DFT results

r²SCAN predicts that an O atom (neighbours Ga at 1.92 Å (which has 4 O), In at 2.19 Å (3 O), In at 2.34 Å (5 O), In at 2.40 Å (6 O); 2.75 Å from the defect) at an O vacancy holding one H (charge 0; as H on metal; the missing O was bonded to 2 In and 2 Zn; nearest metals Zn at 1.9 Å, In at 2.0 Å, In at 2.5 Å, Zn at 2.8 Å and In at 3.5 Å) in InGaZnO₄ (amorphous, quench rate = 270 K/ps) (remark: a learned potential made the glass; this form is never the stable one in HSE06) has a s-orbital spin population in the atom's PAW sphere of 0.003 electrons and a p-orbital spin population in the atom's PAW sphere of 0.053 electrons.

LAK on r2SCAN geometries gives a Ga atom (neighbours O at 1.79, 1.81, 1.81 and 1.97 Å; nearest metal Ga at 2.84 Å; 2.7 Å from the defect) at interstitial H (charge 0; as unbonded H; nearest metals Ga at 2.4 Å, Ga at 2.7 Å, Ga at 2.8 Å, Ga at 2.9 Å and Ga at 3.0 Å) in amorphous Ga2O3 (remark: a learned potential made the glass; this form is never the stable one in HSE06) a s-orbital spin population in the atom's PAW sphere of -0.001 electrons, a p-orbital spin population in the atom's PAW sphere of -0.003 electrons and a d contribution to the atomic spin moment inside the PAW sphere of 0.000 electrons.